First-principles data

With r2SCAN+rVV10, we obtain for a (112)-oriented surface of chalcopyrite ZnGeSb$_{2}$ (I$\bar{4}$2d, No. 122) (remark: may be polar) a surface energy of 0.72 J/m2.
With PBEsol, we obtain for ScTiOsAu (P4/nmm, No. 129) a magnetic moment of 0.00 μB/atom.
Calculations on Au$_{3}$AlO$_{4}$ (P$\bar{1}$, No. 2) with r2SCAN yield a formation energy of -1.04 eV/atom.
Calculations on Ti$_{4}$Si (C2/m, No. 12) with PET-OMat, harmonic, on a structure that the potential relaxed and DFT didn't yield a lowest optical phonon at Γ (negative if imaginary) by a learned potential of -41 cm⁻¹, a highest phonon at Γ without the LO shift by a learned potential of 434 cm⁻¹, a lowest phonon among the waves that double the cell (negative if imaginary) by a learned potential of -41 cm⁻¹, a most imaginary phonon (negative, or 0 if there is none) by a learned potential of -41 cm⁻¹ and a top of the phonon spectrum by a learned potential of 434 cm⁻¹.
Calculations on a (112)-oriented surface of VW$_{4}$Si$_{3}$ (I4/mcm, No. 140) with r2SCAN yield a work function of 4.35 eV.
With optB86b-vdW, we obtain for TiGeSb$_{2}$S$_{6}$ (P6$_{3}$22, No. 182) a formation energy of -0.49 eV/atom.
Calculations on Y$_{2}$Mn$_{2}$O$_{5}$ (Pnnm, No. 58) with HSE06 yield a computed least direct gap of 2.76 eV and a density of 4.98 g/cm³.
With r2SCAN, we obtain for CuGeC (P3, No. 143) (remark: the magnetic order is undecided) a magnetic moment of 0.01 μB/atom.